DFT results

## NbPd$_{12}$Cu$_6$ (R$\bar{3}$)
r2SCAN results
mean Bader basin volume (Nb): 12.2 Å³
mean Bader basin volume (Pd): 15.5 Å³
mean Bader basin volume (Cu): 11.5 Å³